First-principles data

| compound | space group | case | method | remark | result |
|---|---|---|---|---|---|
| NaNbOBr4 | C2 | - | HSE06 | - | calculated monolayer energy gap 2.67 eV |
| C2H6O2 | No. 19 | Va_O defect, Wyckoff position 4a (0.01, 0.65, 0.89) | DD-RSH-CAM | - | trap level Et − Ev (2+/0) 3.50 eV; trap depth Ec − Et (2+/0) 6.99 eV; trap level Et − Ev (0/1−) 9.71 eV; trap depth Ec − Et (0/1−) 0.78 eV |
| SrCa3Hf4O12 | Pm | F on O's site, site 1b at 0.09 0.5 0.49 | HSE06 | - | trap level Et − Ev (1+/0) 6.06 eV; trap depth Ec − Et (1+/0) 0.01 eV; trap level Et − Ev (0/1−) 6.07 eV; trap depth Ec − Et (0/1−) 0.00 eV |
| CdP2 | Pna21 | (100) surface, ending in Cd over P | r²SCAN | - | average surface stress (fxx + fyy)/2 (positive in tension) -0.1 N/m |
| Ba(BF4)2 | No. 12 | K_Ba defect, Δμ at the growth limit of lowest defect ΔHf | r²SCAN with HSE06 band edges | further charges may be stable | E_form at the VBM (q = 0) 0.42 eV; E_form at the VBM (q = -1) 3.27 eV |
| chalcopyrite AgGaSe2 | I-42d | Ag vacancy, in the growth that favours it most | r²SCAN with HSE06 band edges | - | defect formation enthalpy with the Fermi energy at midgap 0.02 eV |
| Y3Cu3Sb4 | No. 220 | (211)-oriented surface, terminated by Cu over Sb, from the bulk band edges | HSE06 | - | ionization potential 5.28 eV |
| ordered Mg0.75Zn0.25O | No. 8 | Co_Mg defect, 2a site (0.25, 0, 0.92), most favorable growth conditions for the defect | r²SCAN with HSE06 band edges | - | E_form at the VBM (q = +2) -2.25 eV; E_form at the VBM (q = +1) -1.86 eV; E_form at the VBM (q = 0) 0.10 eV |
| Cu2Al3 | No. 164 | (10-10)-oriented surface, terminated by half a plane of Al over CuAl | r²SCAN | - | WF 4.51 eV |
| La3NiAlS7 | No. 173 | S vacancy (Va_S) diffusion, ion charge: -2, path: the easiest | r²SCAN on a learned potential's paths | - | migration energy 1.19 eV |
| SnO | Pca21 | - | r²SCAN+rVV10 | - | monolayer electron affinity 2.62 eV; layer height h from lowest to highest nucleus 2.58 angstrom; basal spacing of the crystal 5.62 angstrom; d_min (interlayer, atom to atom) 3.90 angstrom |
| LaGaOS2 | Pbcm | Mg on Ga's site, in the growth that favours it most | r²SCAN with HSE06 band edges | further charges may be stable | E_form at the VBM (q = -1) 1.60 eV |